First-principles data

[HSE06-D3(BJ)//r2SCAN+rVV10 with a CCSD(T) cluster correction] α-cristobalite SiO2(101) with 4.9 F per nm², etch step (*O)3SiF + HCl(g) → (*O)2SiClF + *OH (HCl breaking the Si-O back bond), 1.63 nm² cell (remark: not checked against measurements): adsorption energy before reaction (negative if bound) = -0.18 eV, reaction energy (from the separated reactants to the product) = 0.91 eV
[r2SCAN+rVV10] Si(100)-(2×1), with one Cl on each dimer atom, etch step (*Si)2(*SiCl)SiCl + HCl(g) → (*Si)2SiCl2 + *SiHCl (HCl breaking the Si-Si dimer bond; biaxially strained by +2%), 1.23 nm² cell (remark: not checked against measurements): adsorption energy before reaction (negative if bound) = -0.16 eV, reaction energy (from the separated reactants to the product) = -0.34 eV